Simulation summary

We ran DFT (r2SCAN) on orthorhombic chromium tungsten silicide CrWSi4 (space group F222) and found that its density is 7.660 g/cm³, its mean distance to the nearest neighbour is 2.514 Å, its mean distance from Cr to its 10 nearest neighbours is 2.562 Å and its mean distance from W to its 10 nearest neighbours is 2.568 Å. We ran DFT (r2SCAN) on monoclinic Ga4AlAs3N2 (space group C2) and found that its density is 5.403 g/cm³, its mean distance to the nearest neighbour is 2.110 Å, its lattice constant a is 11.35 Å, its lattice constant b is 5.187 Å, its lattice constant c is 8.126 Å and its β of the conventional cell is 134.1 °. We ran DFT (r2SCAN) on orthorhombic Ti-Ta-Pd-Al compound TiTaPdAl3 (space group Amm2) and found that its density is 7.369 g/cm³, its mean distance to the nearest neighbour is 2.749 Å, its lattice constant a is 3.846 Å, its lattice constant b is 3.927 Å, its lattice constant c is 12.42 Å and its mean distance from the Pd site to its 12 nearest neighbours is 2.803 Å. When tetragonal Ta-Nb-Fe compound Ta2Nb2Fe (space group I4/mmm) is calculated with DFT (r2SCAN), the density is 12.13 g/cm³, the mean distance to the nearest neighbour is 2.741 Å and the mean distance from Fe to its 8 nearest neighbours is 2.711 Å. We ran DFT (r2SCAN) on Li2Ba2ZrSe5 (space group C2/m) and found that its density is 4.839 g/cm³, its mean distance to the nearest neighbour is 2.675 Å, its lattice constant a is 14.17 Å, its lattice constant b is 4.198 Å, its lattice constant c is 10.18 Å and its β of the conventional cell is 118.6 °. We ran DFT (r2SCAN) on LuTlSSe (space group P-6m2) and found that its density is 7.700 g/cm³, its mean distance to the nearest neighbour is 2.873 Å, its lattice constant a is 3.992 Å, its lattice constant c is 15.32 Å and its mean distance from the Lu site to its 6 nearest neighbours is 2.757 Å. We ran DFT (PBEsol) on monoclinic Nb-Au compound NbAu4 (space group C2/m) and found that its density is 17.25 g/cm³, its mean distance to the nearest neighbour is 2.832 Å, its lattice constant a is 9.010 Å, its lattice constant b is 4.169 Å, its lattice constant c is 6.366 Å and its β of the conventional cell is 134.8 °. When tetragonal Zr-Zn-In-Sn compound Zr6Zn4InSn (space group I4/mmm) is calculated with DFT (r2SCAN), the density is 7.388 g/cm³, the mean distance to the nearest neighbour is 2.920 Å, the lattice constant a is 4.381 Å, the lattice constant c is 24.41 Å, the mean distance from In to its 12 nearest neighbours is 3.159 Å and the mean distance from Sn to its 12 nearest neighbours is 3.159 Å. We ran DFT (r2SCAN) on Ga5NP4 (space group Imm2) and found that its density is 4.438 g/cm³, its mean distance to the nearest neighbour is 2.203 Å, its lattice constant a is 3.727 Å, its lattice constant b is 18.71 Å, its lattice constant c is 5.221 Å and its mean distance from the Ga site to its first shell of neighbours is 2.238 Å. We ran DFT (PBEsol) on LaPdO4 (space group P-1) and found that its density is 6.235 g/cm³, its mean distance to the nearest neighbour is 1.841 Å, its lattice constant a is 3.924 Å, its lattice constant b is 3.978 Å, its lattice constant c is 6.068 Å and its mean distance from the Pd site to its 4 nearest neighbours is 1.952 Å. When L12 PtPd3 ((001) in-plane biaxial strain of -1%) is calculated with DFT (r2SCAN), the density is 14.34 g/cm³, the mean distance to the nearest neighbour is 2.739 Å, the shortest distance from Pd to its first shell of neighbours is 2.739 Å, the longest distance from Pd to its first shell of neighbours is 2.773 Å and the strain normal to the (001) plane is 1.477 %. We ran DFT (r2SCAN) on trigonal Hf3Si5C8 (space group P3m1) and found that its density is 6.464 g/cm³, its mean distance to the nearest neighbour is 1.934 Å, its lattice constant a is 3.255 Å, its lattice constant c is 21.62 Å and its mean distance from the Hf site to its 4 nearest neighbours is 2.112 Å.